Task: estimate the PBEsol result for Pb4SSe2Te (space group No. 121) (remark: doubtful).
Answer: orientationally averaged effective hole mass (harmonic average) 0.502 m0

Task: estimate the PET-OMat-S (machine-learned potential) result for ScMn2 (space group No. 227).
Answer: volume 14.0 Å^3/atom

Q: What does MACE-MPA-0 (machine-learned potential) give for MgCdZn2O4 (space group No. 121)?
A: The volume is 13.4 Å^3/atom.

Task: estimate the PET-OMat-S (machine-learned potential) result for Fe7Pt2Pd5 (space group P4/mmm) (remark: without LO-TO splitting).
Answer: highest-frequency Γ mode without LO–TO splitting 243 cm⁻¹

Task: estimate the r2SCAN+D3(BJ) result for SiCl4 (space group No. 217) (under an applied pressure of 1.5 GPa).
Answer: orientationally averaged effective hole mass (harmonic average) 1.559 m0 and median photon energy of the optical transitions 10.85 eV

Q: What does r2SCAN+rVV10 give for NbMoCr3C2 (space group No. 8)?
A: The volume is 10.7 Å^3/atom.

Task: estimate the AM05 result for Ag3SeO3F3 (space group R3).
Answer: volume 14.1 Å^3/atom

Q: What does PBEsol give for Li5PS4Cl2 (space group No. 38) (-3% uniaxial strain parallel to [010])?
A: The theoretical Eg is 2.50 eV.

Task: estimate the LDA result for Sn5Ge2C3 (space group R3m).
Answer: theoretical Eg 0.00 eV

Task: estimate the LDA result for CrAl (space group No. 227).
Answer: net magnetic moment μ 0.00 μB per atom

Task: estimate the BLYP result for Ca2Ir4ZnGa3 (space group No. 115) (remark: doubtful: it includes the strain energy of another functional's geometry).
Answer: formation energy per atom -0.59 eV atom⁻¹

Task: estimate the PBEsol result for Nb2VW (space group No. 123).
Answer: volume 15.9 Å^3/atom

Q: What does r2SCAN give for Mg3Cu4Sn (space group No. 139)?
A: The theoretical Eg is 0.00 eV.

Task: estimate the evGW0@r2SCAN result for ZnIn2GeO6 (space group No. 146) (-1.6% uniaxial strain parallel to [0001]).
Answer: theoretical smallest valence-to-conduction band gap at the same k-point 3.719 eV

Task: estimate the r2SCAN+rVV10 result for C8H5NiS5 (space group No. 4) (under an applied pressure of 3 GPa).
Answer: net magnetic moment μ 0.05 μB per atom

Q: What does r2SCAN give for SrMgPd2Hg (space group I-4m2) (on the lattice of SrMgPd2Zn)?
A: The elastic stiffness constant C33 is 149.2 GPa, the elastic stiffness constant C44 is 22.41 GPa, the Poisson's ratio (Voigt–Reuss–Hill average) is 0.400, the speed of sound (longitudinal, polycrystalline) is 3.825 km/s, the transverse acoustic velocity vT in polycrystalline form is 1.562 km/s and the Debye temperature from elastic wave velocities is 191.5 K.

Q: What does MACE-MPA-0 (machine-learned potential) give for La3Al4Ge2 (space group No. 12)?
A: The shear modulus (VRH average) is 45.60 GPa, the Young's modulus (Voigt–Reuss–Hill average) is 111.7 GPa, the Poisson's ratio (Voigt–Reuss–Hill average) is 0.224, the speed of sound (longitudinal, polycrystalline) is 5.017 km/s, the transverse acoustic velocity vT in polycrystalline form is 2.991 km/s and the Debye temperature from elastic wave velocities is 340.6 K.

Q: What does SG4 give for Lu2Ge2O5 (space group No. 164) (constrained to the Sc2Ge2O5 lattice)?
A: The electron effective mass is 0.36 m0.

Q: What does PBEsol give for MgZrTe2 (space group P63/mmc)?
A: The volume is 24.7 Å^3/atom.

Task: estimate the r2SCAN result for CoRu7 (space group No. 225).
Answer: mass density 12.08 g/cm^3, avg. NN distance rNN 2.651 Å, unit cell dimension a 7.497 Å and ⟨dNN⟩ (Ru site, 12-fold coordination) 2.651 Å

Q: What does PBEsol give for CoAu2CuGe2 (space group C2/m) (on the lattice of CoAu2CuSn2)?
A: The density of states within about 0.4 eV of the Fermi energy is 0.716 states/eV per atom and the largest local spin magnetic moment μ_spin is 1.092 μ_B.

Task: estimate the r2SCAN+D3(BJ) result for TaW2S6 (space group No. 8).
Answer: unit cell dimension a 12.28 Å, length of lattice vector b 3.230 Å, c 9.617 Å, mass density 7.475 g/cm^3, avg. NN distance rNN 2.411 Å and lattice parameter β (conventional cell) 120.3 degrees

Task: estimate the r2SCAN result for sudburyite (PdSb) (space group P63/mmc).
Answer: density of states within about 0.2 eV of the Fermi energy 0.439 states/eV per atom and average electron speed at the Fermi level 8.058 10⁵ m/s

Q: What does LDA+U give for NbVBr6 (space group No. 225)?
A: The theoretical Eg is 0.00 eV.